First-principles data

Crystal; Theory; Remark; Result
Fm-3m Al(100) on Pnma SrZrO3(010); r2SCAN+rVV10; this method failed a lab check: work of separation; interface separation energy 1.31 J m-2
fcc Cu (111) grown on orthorhombic BiF3 (010); r2SCAN+rVV10; this method failed a lab check: work of separation; interface separation energy 0.535 J m-2
cubic NaF (100) grown on orthorhombic Rb2PtS2 (001); r2SCAN+rVV10; -; "interface separation energy 0.263 J m-2; shortest interatomic distance across the interface 2.71 Å; interface dipole potential 0.567 eV"
cubic CuCl (110) grown on cubic Si (100), lattice match 3; r2SCAN+rVV10; -; "interface separation energy 1.14 J m-2; shortest interatomic distance across the interface 2.18 Å; interface dipole potential 0.335 eV"